Crystal & Symmetry & Method & Result & experiment \\
\hline
monoclinic Ba$_3$Ce$_2$(CO$_3$)$_5$F$_2$ & C2/m & r2SCAN+U shifted to the HSE06 gap & principal refractive index at 589 nm (axis inclined 12° to c) 1.58; refractive index for 589 nm light polarised parallel to the b-axis 1.71; RI at 589 nm (vibration direction 17° from a) 1.71 & refractive index = 1.735 (cebaite-(Ce), monoclinic, at 589 nm, middle principal value) \\
trigonal KSr$_2$Nb$_3$O$_9$ & P$\bar{3}$m1 & HSE06 & calculated bandgap 0.00 eV & - \\
TlBiMnF6 & P-31c & r2SCAN+U & Tl-site V$_{zz}$ -0.34 ×10²¹ V/m²; quadrupole asymmetry parameter for thallium 0.00; Bi-site V$_{zz}$ 12.4 ×10²¹ V/m²; quadrupole asymmetry parameter for bismuth 0.00; Bi quadrupolar coupling constant C$_Q$ (absolute value) 126 MHz; highest Bi NQR frequency 21.1 MHz & - \\
YMgB5O10 & P21/c & r2SCAN shifted to the HSE06 gap & RI at 589 nm (vibration direction 20° from a) 1.70; refractive index for 589 nm light polarised parallel to the b-axis 1.71; principal refractive index at 589 nm (axis inclined 60° to c) 1.73 & - \\
Mg3In4Bi5 & C2/m & r2SCAN+rVV10 & number of electrons in occupied 5s states per In atom 1.5; occupied In 5s band center relative to the Fermi level -4.70 eV; number of electrons in occupied 5p states per In atom 1.7; number of electrons in occupied 6s states per Bi atom 1.8; occupied Bi 6s band center relative to the Fermi level -10.90 eV; number of electrons in occupied 6p states per Bi atom 3.6 & - \\
trigonal RbSrSbCl$_6$ & P312 & r2SCAN+rVV10 & average Bader charge of Rb 0.88 e; average Bader charge of Sr 1.63 e; average Bader charge of Sb 1.72 e; average Bader charge of Cl -0.70 e & - \\
Cr3Si-type V$_3$As & - & r²SCAN & real part of the dielectric constant at a wavelength of 633 nm 3.5; absorptive part ε$_2$ of the complex permittivity for 633 nm light 40 & - \\
tetragonal Sc$_9$HfZr$_2$ & P4/mmm & r²SCAN & cell volume per atom 24.1 A^3/atom & - \\
Ti4GeC2As & P-6m2 & r²SCAN & free-carrier plasma frequency 3.35 eV; v$_F$,rms 4.13 ×10⁵ m/s; resistivity–mean free path product (ρλ) 19.1 ×10⁻¹⁶ Ω m²; lowest Drude plasma frequency 2.58 eV; ω$_p$,max 3.68 eV; best-axis ρλ 15.2 ×10⁻¹⁶ Ω m² & - \\
tetragonal Sr$_3$FeRhO$_7$ & I4mm & r2SCAN+U & distance between the nearest iron and oxygen atoms 1.93 Å; distance between the nearest rhodium and oxygen atoms 1.93 Å; distance between the nearest strontium and oxygen atoms 2.44 Å & - \\
Ca2Ru2B2C & C2/m & r²SCAN & average QTAIM atomic volume of Ca 13.6 Å³; average QTAIM atomic volume of Ru 18.8 Å³; average QTAIM atomic volume of B 15.7 Å³; average QTAIM atomic volume of C 13.6 Å³ & - \\
orthorhombic ordered PtGa$_{0.5}$Al$_{1.5}$ & Pmc2$_1$ & r²SCAN & calculated band gap in the presence of spin-orbit coupling 0.00 eV & - \\
orthorhombic Pa$_2$Br$_8$F & Immm & r2SCAN+rVV10 & distance between the nearest protactinium and fluorine atoms 2.26 Å; distance between the nearest protactinium and bromine atoms 2.65 Å & - \\
RuZnSi4 & #140 & r²SCAN & free-carrier plasma frequency 2.10 eV; v$_F$,rms 6.13 ×10⁵ m/s; resistivity–mean free path product (ρλ) 70.7 ×10⁻¹⁶ Ω m²; lowest Drude plasma frequency 1.48 eV; ω$_p$,max 2.97 eV; best-axis ρλ 38.1 ×10⁻¹⁶ Ω m² & - \\
tetragonal BaNiIn$_3$ & I4mm & r²SCAN & calculated bandgap 0.00 eV & - \\
orthorhombic MoFe$_{14}$Si & Cmmm & r²SCAN & cell volume per atom 11.9 A^3/atom & - \\
triclinic C$_{16}$H$_{18}$N$_4$O$_2$ & P$\bar{1}$ & r2SCAN+rVV10 & O-site V$_{zz}$ -14.3 ×10²¹ V/m²; quadrupole asymmetry parameter for oxygen 0.36; O quadrupolar coupling constant C$_Q$ (absolute value) 8.87 MHz; highest O NQR frequency 2.60 MHz & - \\
tetragonal Rb$_2$NiO$_2$ & I4/mmm & HSE06 & calculated smallest direct gap 4.28 eV & - \\
TaNiSe2 & P21/c & r2SCAN+rVV10 & number of electrons in occupied 3d states per Ni atom 8.8; occupied Ni 3d band center relative to the Fermi level -2.34 eV; number of electrons in occupied 5d states per Ta atom 4.0; occupied Ta 5d band center relative to the Fermi level -3.46 eV; number of electrons in occupied 4p states per Se atom 4.4; occupied Se 4p band center relative to the Fermi level -4.32 eV & - \\
triclinic C$_{26}$H$_{34}$N$_8$NiO$_6$S$_2$ & P$\bar{1}$ & r2SCAN+rVV10 & number of electrons in occupied 2p states per C atom 2.7; band center ε_2p − E$_{VBM}$ of occupied C states -5.79 eV; number of electrons in occupied 2p states per O atom 4.5; band center ε_2p − E$_{VBM}$ of occupied O states -4.34 eV; number of electrons in occupied 3p states per S atom 4.4; band center ε_3p − E$_{VBM}$ of occupied S states -2.15 eV & - \\
CdCl2-type NiCl$_2$ & - & r2SCAN+U+rVV10 & conduction-band density-of-states effective mass 18 m₀; effective density of states for electrons at room temperature 2e+21 cm⁻³; energy separation to the next conduction band of the same spin 0.11 eV; effective mass (holes) 2.5 m₀; density-of-states mass m$_d$* for holes 5.4 m₀; effective density of states in the valence band at room temperature 3.2e+20 cm⁻³ & - \\
rhombohedral IrPt$_3$Sb$_8$ & R$\bar{3}$ & r²SCAN & 450 nm reflectance 57 %; 550 nm reflectance 56 %; 633 nm reflectance 53 %; 650 nm reflectance 53 % & - \\
cubic Ga$_3$Se$_4$ & P$\bar{4}$3m & r2SCAN+rVV10 & density ρ 4.93 g/cm³ & - \\
triclinic Ba$_3$Mo$_2$O$_2$(PO$_4$)$_4$ & P$\bar{1}$ & r2SCAN+U & electron effective mass at 2° from the b axis 8.1 m₀; electron effective mass m* along a direction tilted 2° from the reciprocal axis a* 30 m₀ & - \\